Simulation summary

tin sesquiselenide (space group R-3m), neutral V_Se defect (3-fold site), 35-atom cell, Sn-rich by PET-OMAD-S (machine-learned potential) (remark: doubtful: it includes the strain energy of another functional's geometry) -> formation energy E_f 0.6 eV
Al5PtIr4 (space group P4/mmm), (110)-oriented surface, 4.1 Å film by r2SCAN meta-GGA -> DOS within ~0.2 eV of E_F 0.568 states/eV per atom